Computed values

crystal  space group  case  theory  remark  result
bare 4H-SiC(11-20)  -  surface Si atom (bonded to H and 3 C; level with the adsorbate-free surface's top heavy atom) beside reacted PH3 (split into PH2 (on C) and H (on Si)), coverage 0.93 per nm²  r2SCAN ΔSCF on r2SCAN+rVV10 geometries  its lab check passed, but had no case like this; other products may be lower  Si 2p3/2 core-level binding energy (CLBE, from the surface's pre-adsorption vacuum level, aligned to one measured peak) 105.39 eV; Si 2p3/2 core-level shift with respect to the substrate line -0.15 eV; Si 2p3/2 initial-state shift vs. the substrate line -0.42 eV; screening component of the substrate-referenced silicon 2p3/2 binding-energy shift 0.27 eV
gaseous PH(NEtMe)2  -  name: bis(ethylmethylamino)phosphine  ωB97M-V//ωB97X-D3(BJ)  not checked against measurements  vertical ionization energy 7.98 eV; AIE 7.24 eV
sapphire (aluminum oxide)  -  vacancy-Zn pair (V_Al–Zn_Al), charge -1, spin 3/2, about C1 symmetry, nucleus: O with 4 Al at 1.86 to 2.07 Å, 2.28 Å from the atom with the most spin  PBEsol on HSE06 geometries  the ground state is unsure  ¹⁷O isotropic hyperfine coupling constant -7.61 MHz; A_dip(¹⁷O) (A∥ = A_iso + 2A_dip) -7.65 MHz; oxygen-17 quadrupole coupling constant (QCC) 3.09 MHz; spin-up minus spin-down electron count in the atom's Voronoi cell 0.140 electrons
P42/nmc tetragonal HfO2 containing 6.25% barium and 6.25% tungsten on the metal sites  -  fully relaxed Hf28Ba2W2O64 supercell, one special quasi-random structure  DFT-r2SCAN  the same calculation in r2SCAN+rVV10 missed its lab check; the tetragonal cell is distorted, and is tetragonal only on average  mean static relative permittivity at constant strain 34.1; lowest principal clamped static permittivity ε^S 23.0; intermediate principal static dielectric constant (strain-clamped) 38.2; highest principal static relative permittivity at constant strain 41.2
regular aluminum-oxygen bond near the interface of amorphous Al2O3 on amorphous SiO2  -  0.6 Å into the amorphous Al2O3 from interface 1, total charge 0, reaction: among the atoms of Al-O + HF, a step that breaks Al-O, Al-O, Al-F and O-H and forms Al-F, Al-F, O-H and O-H  DFT-HSE06  one path at one site in one model; a more direct path may be much lower; not checked against measurements  activation energy of the forward reaction 2.56 eV; reverse reaction barrier 2.26 eV
first transition state in the aqueous oxidation of the Si-Si bond of Si(OH)3-SiH2SiH3 (a cluster model of silicon) by peracetic acid  -  3 further explicit waters, etchant at 1 mol/L, multistep oxidation; at this point: Si-O forms and H transfer  B3LYP-D4/C-PCM  -  Si-Si bond distance (bond to the leaving group) 2.344 Å; magnitude of the unstable-mode frequency 484 cm^-1; length of the partially formed Si-O bond 2.145 Å; entering group–reaction centre–leaving group angle 85 deg
TiN(111) capped by a complete NH layer at the positions of the next N layer  -  band of the antisymmetric Mo-O stretch of O bonded to Mo (one mode per cell) at the reacting site after the step N-H* + MoO2Cl2 → N-MoO2Cl* + HCl, cell covering 0.9 square nanometres  rev-vdW-DF2  not checked against measurements; an idealized termination; the product may have lower forms  surface-normal component of the infrared intensity per cell 0.0 km/mol
amorphous In-Ga-Zn oxide (In:Ga:Zn = 2:1:2)  -  O atom (of those within 4 Å) whose 1s level changes most at an O vacancy holding one H (charge -1; with two electrons trapped on metals)  HSE06 ΔSCF on r2SCAN geometries  not checked against measurements; a learned potential made the glass; without the cell's charged background, about 0.2 eV higher per unit of positive charge; most sites may ionize in a larger cell; some sites aren't minima in HSE06; some sites include a lasting rearrangement of the glass; most sites are probably less stable than at charge +1  ΔEB(O 1s) relative to the O average in the defect-free film (mean of 25 sites) -0.15 eV; minimum ΔEB(O 1s) over 25 sites, referenced to the mean for O in the defect-free film -0.93 eV; O 1s core-level shift (CLS) from the mean O 1s BE of the defect-free film, maximum across 25 sites 1.11 eV; average O 1s BE shift for the 3 sites with 3 In and 1 Zn nearest neighbors (vs. the O mean in the defect-free film) 0.45 eV; average O 1s binding energy shift of the 3 O atoms coordinated by 1 In, 1 Ga and 1 Zn, with respect to the O average in the defect-free film -0.29 eV; average O 1s BE shift for the 3 sites with 1 In and 2 Zn nearest neighbors (vs. the O mean in the defect-free film) -0.55 eV
cubic boron phosphide (BP)  F-43m  nitrogen on the phosphorus sublattice at the P-core 30° Shockley partial dislocation, Burgers vector 1/6⟨112⟩, line along ⟨110⟩, glide plane (111), core structure: glide set, with its core atoms paired along the line, one defect per 12.8 Å of line  HSE06 on r2SCAN geometries  the same calculation in r2SCAN missed its lab check in Si; includes the potential of a charged line, which depends on the cell  defect–dislocation binding energy at midgap EF, q = -1 at the core and q = 0 in the bulk, positive for attraction 0.91 eV
cubic ruthenium monosilicide (RuSi)  Pm-3m  Br hopping between interstitial positions, Br replacing Si by kick-out, maximum-energy transition state for long-range migration in all three dimensions, coordination of Br: 3 Si + 6 Ru, host Si shifted off lattice sites  DFT-r2SCAN  -  Bader charge on Br -0.50 e; Br Bader volume 14.7 Å^3
cubic carbon (C)  Fd-3m  C-Sn pair (C_i–Sn_C), charge -2, Cs symmetry, local vibrational mode: the highest of 6 found about its light atoms, mainly a stretch of C-C  DFT-r2SCAN  the defect has a further local mode, which wasn't calculated  harmonic vibrational wavenumber 1872 cm^-1; harmonic wavenumber ν̃ with the defect's carbon-12 atom replaced by carbon-13 1830 cm^-1; harmonic LVM frequency ω with ¹³C instead of ¹²C at one neighbour 1.32 Å from the defect C atom 1847 cm^-1
bare Pt(111)  -  ordered monolayer of the phosphonic acid C6H7O3P (R-PO(OH)2 → RPO3H* + ½ H2, R = phenyl), 3.75 molecules per nm², 1 per cell  optB88-vdW on rev-vdW-DF2 geometries  not checked against measurements  grafting energy per molecule from the vapour onto the ungrafted surface (favourable when negative) -1.40 eV
amorphous oxide of In and Zn in the atomic ratio 1:5  -  Zn atom (neighbours O at 1.94, 1.95 and 1.99 Å; H at 1.63 Å; nearest metal Zn at 3.00 Å; 1.64 Å from the defect) at an O vacancy holding two H (charge 0; as two H on metals; the missing O was bonded to 4 Zn; nearest metals Zn at 1.9 Å, Zn at 1.9 Å, Zn at 2.3 Å, Zn at 2.4 Å and Zn at 3.1 Å)  DFT-r2SCAN  such values missed their lab check; a learned potential made the glass  nuclear quadrupole coupling constant C_Q of ⁶⁷Zn 16.2 MHz; quadrupolar asymmetry 0.16
orthorhombic dinickel silicide (Ni2Si)  Pnma  Rh impurity, chemical-potential range limited by precipitation of the pure elements or by vacancies forming spontaneously, without other compounds as competing phases  RPBE on r2SCAN geometries  not checked against measurements  activation energy for interstitial diffusion at equilibrium under Ni-rich conditions, referenced to the most stable site 4.15 eV; activation energy for interstitial diffusion at equilibrium under Si-rich conditions, referenced to the most stable site 4.92 eV
Ir_4 cluster on the clean m-WO3(001) surface  -  lowest-energy structure found, unreacted with the surface  HSE06+D3(BJ)//r2SCAN+rVV10  the same calculation in r2SCAN+rVV10 missed its lab check; the program warned about an electronic state  per-atom atomization energy of the supported cluster, to free atoms and the bare surface 4.28 eV; energy required to break up into separate 2- and 2-atom clusters on the surface 3.73 eV
Ruddlesden-Popper phase Ca5Zr4O13  -  orthorhombic Cmc2_1, stress-free, axes of the undistorted Ruddlesden-Popper cell, a ≤ b  DFT-PBEsol  not checked against measurements  average cation–anion–cation bond angle between linked octahedra 145.2 deg; largest deviation of α, β or γ from 90° 1.8 deg
the reaction CH3CHC* → CH2CHC* + H* on Si/Ti-terminated C54-TiSi2(131) (axes a < b < c)  -  -  rev-vdW-DF2  not checked against measurements  reaction energy for separately adsorbed reactants and products 0.11 eV
a-SiC:H with 42 at.% H (modeled as Si40C44H60)  -  reaction Si-Si + CH3OH → Si-OCH3 + H-Si of one molecule with one Si-Si bond, selected typical bond: 2.38 Å, target Si coordination: 3 C and 1 Si, leaving Si coordination: 3 C and 1 Si, angles to the bond at the leaving atom: 97°, 109°, 115°  r2SCAN on r2SCAN+rVV10 geometries  not checked against measurements; the glass is a bond-switching model  encounter complex energy relative to the infinitely separated molecule and glass -0.29 eV
reaction Ru(Me-amd)* → Ru* + Me-amd* on Al/Ru-terminated RuAl(110)  -  Me-amd: N,N'-dimethylacetamidinate  rev-vdW-DF2  this method puts whole depositions too far uphill  reaction energy for separately adsorbed reactants and products 0.15 eV
α-cristobalite SiO2(101) surface with 4.9 single silanol groups per nm²  -  band of the C-C stretch of CH3 bonded to C (mixed with the rock of CH3 bonded to C; the higher in wavenumber of 2 such; one mode per cell) at the reacting site before the step O-Hf(NEtMe)(OH)2* + H2O → O-Hf(OH)3* + HNEtMe (earlier: Hf(NEtMe)4 binds at O-H and loses NEtMe as HNEtMe, then H2O replaces the grafted group's NEtMe with OH, releasing HNEtMe (twice)), cell covering 1.6 square nanometres  DFT-PBEsol  such values missed their lab check in r2SCAN+rVV10  ω_harm 1046 cm^-1
gas-phase conversion of RhCl3 to Rh(PH2)Cl2 via protonolysis by PH3 with release of HCl  -  -  transition-state theory with Eckart tunneling on ωB97M-V//ωB97X-D3(BJ)  this method missed its lab check on rates; in ωB97M-V at 300 °C it's limited by collisions, so only an upper bound; a ground state's spin is unsure; needs a change of spin, so may be far slower; overstated, as the saddle lies below the reactants  log10 of the ratio of the singlet-path reaction rate to the collision rate at 100 °C in the high-pressure limit 0.0; log10 of the ratio of the singlet-path reaction rate to the collision rate at 200 °C in the high-pressure limit 0.0; log10 of the ratio of the singlet-path reaction rate to the collision rate at 300 °C in the high-pressure limit 0.0; log10 of the ratio of the singlet-path reaction rate to the collision rate at 400 °C in the high-pressure limit 0.0
bixbyite yttria  -  Sb substitutional on Y, Y site with 6 O ligands, mean bond length 2.28 Å, net spin moment 1 μB when the charge is -3 and 0 μB when it is -4  DFT-HSE06  it has rearranged away from the named sites; one charge is never the lowest (negative U); the same atoms are lower as another defect; the host also self-traps holes; such energies were too low in their lab check  Eem for hole capture at q = -4 (vertical, if radiative) 4.01 eV
amorphous In-Ga oxide (In:Ga = 1:5)  -  Ga atom (bonded to 4 O; 3.83 Å from the defect) at interstitial H (charge -1; as a hydroxyl; nearest metals Ga at 2.4 Å, In at 2.6 Å, Ga at 2.7 Å, Ga at 2.9 Å and Ga at 2.9 Å)  HSE06 on r2SCAN geometries  such values missed their lab check; a learned potential made the glass; metals trap two of the electrons, and in HSE06 such forms are almost never as stable as charge +1  gallium-71 quadrupolar coupling C_Q 12.3 MHz
rhombohedral BTO  -  Bi substitutional on Ba  r2SCAN with HSE06 band edges + a polaron self-interaction correction  such peaks were too low in GaN  luminescence peak if a centre of charge 0 captures a hole radiatively 3.00 eV